DFT results

According to r²SCAN+rVV10, KCuF<sub>4</sub> (potassium copper fluoride) (#127) has a net magnetization of 0.00 μB per atom.
According to DFT-r2SCAN, Y<sub>4</sub>Se<sub>3</sub> (yttrium selenide) (#221) has a ρ of 5.34 g/cm^3, a cohesive energy of 5.09 eV per atom and a DOS at the Fermi level of 0.48 per eV per atom.
At the DFT-r2SCAN level, Rb3AuBr2 (I4/mmm) shows a volume per atom of 41.8 Å³ per atom.
According to DFT-r2SCAN, TlCuFeSe<sub>2</sub> (thallium copper iron selenide) (#119) has a largest local moment of 3.16 Bohr magnetons and a net magnetization of 0.00 T.
At the DFT-r2SCAN level, Sr<sub>2</sub>NiFeO<sub>6</sub> (strontium nickel iron oxide) (#123) shows a formation enthalpy of -2.04 eV per atom.
According to DFT-r2SCAN, RbYF<sub>4</sub> (rubidium yttrium fluoride) (#14) has a formation enthalpy of -3.98 eV per atom.
According to DFT-r2SCAN, HfIrAs (hafnium iridium arsenide) (#186) has a ρ of 14.09 g/cm^3, an E<sub>compound</sub> − E<sub>competing</sub> phases of 204 meV per atom, a cohesive energy of 6.25 eV per atom and a DOS at the Fermi level of 0.14 per eV per atom.
At the DFT-r2SCAN level, intermetallic MnFePt<sub>2</sub> (#139) shows a largest local moment of 3.97 Bohr magnetons, a net magnetization of 0.11 T, a magnitude of the spin polarization at the Fermi level of 28 % and a ferromagnetic stabilization energy relative to the lowest competing magnetic order of -138.3 meV per magnetic atom.
At the DFT-PBE level, intermetallic LaMnCo<sub>4</sub> (#65) shows a ρ of 7.79 g/cm^3, an E<sub>compound</sub> − E<sub>competing</sub> phases of 59 meV per atom, a cohesive energy of 4.69 eV per atom and a DOS at the Fermi level of 1.15 per eV per atom.
According to DFT-PBE, CaB<sub>2</sub>O<sub>4</sub> (#9) has a net magnetization of 0.00 μB per atom.
According to r²SCAN+rVV10, RbAu<sub>2</sub>Br<sub>7</sub> (rubidium gold bromide) (#1) has a volume per atom of 31.2 Å³ per atom.
At the diffusion Monte Carlo on cohesion (with LDA's fixed nodes) level, LaHCl<sub>2</sub> (#194) shows a DMC atomization energy per atom of 4.53 eV per atom.
At the r²SCAN+U level, MgV<sub>4</sub>O<sub>5</sub> (magnesium vanadium oxide) (#160) shows a formation enthalpy of -2.26 eV per atom.
According to DFT-PBEsol, SrCu2GeSe4 (Ama2) (compare: mixture) has a PBEsol band gap of 0.68 eV.
At the DFT-r2SCAN level, Li<sub>4</sub>Cd<sub>5</sub>Se<sub>4</sub>S<sub>3</sub> (#119) (no spin) shows a volume per atom of 23.4 Å³ per atom.
According to DFT-PBE, Pd<sub>3</sub>Si (palladium silicide) (#62) has a volume per atom of 14.9 Å³ per atom.
According to r²SCAN+U, manaksite (KNaMnSi<sub>4</sub>O<sub>10</sub>) has a theoretical direct gap E<sub>g</sub>^dir of 3.18 eV.
According to DFT-PBE, NaBiO<sub>2</sub> (sodium bismuth oxide) (#15) (no spin) has a formation enthalpy of -1.35 eV per atom.
According to DFT-r2SCAN, Mn<sub>2</sub>PbAs<sub>2</sub> (manganese lead arsenide) (#139) has a formation enthalpy of -0.26 eV per atom.
At the r²SCAN+rVV10 level, AgBiCl<sub>4</sub> (silver bismuth chloride) (#88) shows a volume per atom of 25.1 Å³ per atom.
According to r²SCAN+U+rVV10, Li5V2Mo3O10 (P-1) has a theoretical direct gap E<sub>g</sub>^dir of 1.47 eV.
At the DFT-PBE level, BaI<sub>2</sub>O<sub>6</sub> (#15) shows a ρ of 4.54 g/cm^3 and a cohesive energy of 3.61 eV per atom. When BaI2O6 (C2/c) is measured, the density is 5.23 g/cm³ (293 K).
At the DFT-r2SCAN level, FeNiSi<sub>2</sub> (iron nickel silicide) (#225) shows a formation enthalpy of -0.21 eV per atom.
According to DFT-r2SCAN, Al<sub>2</sub>ReO<sub>6</sub> (aluminum rhenium oxide) (#162) has a net magnetization of 0.11 μB per atom.